First-principles data

Crystal  Space group  Case  Method  Remark  Result
rhombohedral P3Pd7  #148  -  r²SCAN+rVV10//rev-vdW-DF2  not checked against measurements; counts from a falsely ferromagnetic state of an element  enthalpy of formation (from solid Pd and black phosphorus) -0.51 eV/atom
beryllium- and titanium-codoped wurtzite GaN, with 4.17% and 4.17% of cation sites occupied, respectively  -  stress-free, one quasi-random Ga44Be2Ti2N48 cell, single domain  HSE06  the same calculation in r2SCAN+rVV10 missed its lab check  d33 2.6 pm/V; d31 -1.2 pm/V; d15 -2.5 pm/V; d33,f of a substrate-clamped film along the c axis 1.92 pm/V
substitutional W at the Ru site 4.3 Å below the Al-terminated RuAl(100) surface  -  -  rev-vdW-DF2  -  height of the tungsten atom over the uppermost atoms of the pristine surface -4.45 Å; off-center displacement of W 0.15 Å; W–Ru nearest-neighbour distance 2.55 Å; W–Al nearest-neighbour distance 2.68 Å; W Bader charge -0.39 e; greatest distance moved by a host atom 0.27 Å
4-layer MoSe2 nanosheet with AbA–BcB–AbA–BcB interlayer registry  -  sites lettered from the bottom, anions in capitals  r²SCAN+rVV10  not checked against measurements  average electrostatic potential at the atoms of layer 2 relative to those of layer 1 (layers numbered from the bottom) -38.5 mV; charge transfer (CT) in electrons from lower layer 1 to upper layer 2 1.42 ×10¹² cm⁻²; average electrostatic potential at the atoms of layer 3 relative to those of layer 2 (layers numbered from the bottom) 46.0 mV; charge transfer (CT) in electrons from lower layer 2 to upper layer 3 -1.54 ×10¹² cm⁻²; average electrostatic potential at the atoms of layer 4 relative to those of layer 3 (layers numbered from the bottom) -53.9 mV; charge transfer (CT) in electrons from lower layer 3 to upper layer 4 1.57 ×10¹² cm⁻²
gas-phase reaction Ga(guan) → Ga + guan  -  guan: N,N'-diisopropyl-2-dimethylamidoguanidinato  a collision-limit estimate on r²SCAN-D4//PBE0-D3(BJ)  not checked against measurements  upper limit of log10 k∞ (k∞ in s⁻¹) at 200 °C -21.6; upper limit of log10 k∞ (k∞ in s⁻¹) at 300 °C -14.8; upper limit of log10 k∞ (k∞ in s⁻¹) at 400 °C -10.0
one CH4 molecule on free-standing pristine hexagonal bilayer SiO2  -  -  HSE06-D3(BJ) on r²SCAN+rVV10 geometries  r2SCAN+rVV10 missed its lab check on the few such cases measured  energy of the physisorbed state relative to the separated adsorbate and surface -0.139 eV; energy at the in-pore minimum relative to the free gas 0.432 eV
RuOF4 + SiH3N(CH3)2 → RuO(N(CH3)2)F3 + SiH3F (ligand exchange, gas phase)  -  -  PW6B95-D3(BJ)//ωB97X-D3(BJ)  not checked against measurements  enthalpy of reaction at 298 K -191.3 kJ mol⁻¹
wurtzite AlN with In on 33.3% of the cation sites  -  (0001) film at -1% biaxial strain, one quasi-random Al32In16N48 cell, uniform polarization reversal through the layered hexagonal structure  PBEsol  the same calculation in r2SCAN+rVV10 missed its lab check; real films switch at far lower fields  Ec (intrinsic, max. path slope, forward) 44.8 MV/cm; intrinsic Ec from the steepest slope of the path (backward) 45.0 MV/cm